Calculations on Ge2N2O (Cmc21, orthorhombic) (biaxial ε∥ = +1.5%, (001) plane) with PW91 yield a CBM effective mass of 0.31 m_0.